DFT results

When a Si atom (bonded to 2 N at 1.80 to 1.88 Å and 2 Si at 2.40 to 2.51 Å; 1.6 Å from the defect's centre; 1.5 Å into the amorphous Si4O5N2 from the interface) at an N vacancy (charge 0; spin moment 1 μB; 1.6 Å into the amorphous Si4O5N2 from the interface) in a stack of Si4O5N2 on Si(001) is calculated with PBEsol ΔSCF on HSE06 geometries (remark: atoms' shifts narrowly missed their lab check; one small model of the interface; the carrier is trapped on other atoms nearby; the frozen core made Si's shifts 12% too large in test molecules), the initial-state contribution to the Si 2p core-level shift relative to the same atom without the defect is 0.07 eV and the final-state term of ΔEB(Si 2p) relative to the same atom in the defect-free model is -0.31 eV.